DFT results

According to r²SCAN+U, trigonal Na₂BaCoV₂O₈ (P3̄, #147) has a mass per unit volume of 4.21 g/cm^3 and a formation energy with respect to competing phases of -36 meV atom⁻¹.
According to r²SCAN, orthorhombic ThMn₂B₂ (Fddd, #70) has a mass per unit volume of 8.60 g/cm^3, an energy of cohesion of 5.18 eV atom⁻¹ and a total density of states (TDOS) at E_F of 0.526 per eV per atom.
According to r²SCAN+U+rVV10, orthorhombic cesium tetraiodoferrate(III) (Pnma, #62) has a mass per unit volume of 4.22 g/cm^3 and a formation energy with respect to competing phases of 49 meV atom⁻¹.
According to r²SCAN+rVV10, Cr2O3F3 (Fdd2) has a mass per unit volume of 3.65 g/cm^3, a formation energy with respect to competing phases of 155 meV atom⁻¹ and an energy of cohesion of 4.60 eV atom⁻¹.
According to r²SCAN+U, trigonal Cs₄Co₂Al₂O₉ (P3̄, #147) has a mass per unit volume of 4.04 g/cm^3 and a formation energy with respect to competing phases of 83 meV atom⁻¹.
According to r²SCAN, monoclinic Na₂Cu₂IrO₆ (C2/m, #12) has a mass per unit volume of 5.88 g/cm^3, a formation energy with respect to competing phases of 24 meV atom⁻¹ and an energy of cohesion of 4.18 eV atom⁻¹.
At the r²SCAN level, Cs4BS2I3 (P4/mmm) (no spin) shows a mass per unit volume of 3.73 g/cm^3 and an energy of cohesion of 3.31 eV atom⁻¹.
According to GGA-PBE, MgTiBeB6 (P6mm) has a mass per unit volume of 3.18 g/cm^3, a formation energy with respect to competing phases of 116 meV atom⁻¹, an energy of cohesion of 5.65 eV atom⁻¹ and a total density of states (TDOS) at E_F of 0.29 per eV per atom.
According to r²SCAN+rVV10, monoclinic cadmium hypophosphite (C2/c, #15) has a mass per unit volume of 3.13 g/cm^3, a formation energy with respect to competing phases of 50 meV atom⁻¹ and an energy of cohesion of 3.85 eV atom⁻¹.
At the r²SCAN level, trigonal BaV₂ReO₈ (P3̄m1, #164) shows a mass per unit volume of 4.82 g/cm^3, a formation energy with respect to competing phases of 35 meV atom⁻¹ and an energy of cohesion of 6.00 eV atom⁻¹.
According to r²SCAN, orthorhombic CaMg₉O₁₀ (Pmmm, #47) has a mass per unit volume of 3.55 g/cm^3, a formation energy with respect to competing phases of 48 meV atom⁻¹ and an energy of cohesion of 5.24 eV atom⁻¹.
At the r²SCAN level, MnCoGe2 (P21) shows a mass per unit volume of 8.27 g/cm^3, a formation energy with respect to competing phases of 169 meV atom⁻¹, an energy of cohesion of 3.94 eV atom⁻¹ and a total density of states (TDOS) at E_F of 0.48 per eV per atom.
According to r²SCAN+U, orthorhombic sodium ferrate(V) (Pmn2₁, #31) has a mass per unit volume of 3.14 g/cm^3.
According to r²SCAN, tetragonal Th₂Pt₃Si (P4/nmm, #129) (spin-restricted) has a mass per unit volume of 14.22 g/cm^3, an energy of cohesion of 6.69 eV atom⁻¹ and a total density of states (TDOS) at E_F of 0.799 per eV per atom.
As measured, CsErCdTe3 (Cmcm) has a density of 6.016 g/cm³ (orthorhombic, calculated from X-ray cell). At the GGA-PBE level, orthorhombic CsErCdTe₃ (Cmcm, #63) shows a mass per unit volume of 5.68 g/cm^3 and a formation energy with respect to competing phases of -14 meV atom⁻¹.
At the r²SCAN+rVV10 level, trigonal Lu₂HgS₂F₄ (P3̄m1, #164) shows a mass per unit volume of 8.70 g/cm^3, a formation energy with respect to competing phases of 98 meV atom⁻¹ and an energy of cohesion of 5.21 eV atom⁻¹.